[r²SCAN] Al (space group Fm-3m, #225), interstitial O paired with Mo substituting for Al, 108-site supercell, pair separation 3.44 Å, 2 common host neighbors, O coordinated by 4 Al (remark: not checked against measurements; may not be converged with the k-mesh): binding energy E_b (positive values indicate an attractive interaction) = 0.001 eV
[r2SCAN+rVV10] pyrrole adsorbed on α-cristobalite SiO2(101) with 4.9 single silanols per nm², intact molecule, surface coverage 0.61 nm^-2 (remark: this method missed its lab check): E_ads (negative for stable adsorption) = -0.76 eV
[r2SCAN-D4//PBE0-D3(BJ)] gas-phase reaction Ru(EtCp)Me(CO)2 + H2 → Ru(EtCp)H(CO)2 + CH4 (remark: not checked against measurements; oxidative addition wasn't searched): ΔH‡ (298 K), one step, relative to separated reactants = 180.4 kJ/mol
[rev-vdW-DF2] the reaction CH3C(C)(CH3)NH2* → CH3C(C)CH3* + NH2* on Ru(0001) (remark: this method missed its lab check): intrinsic activation energy of the surface step, from the adsorbed reactant = 0.97 eV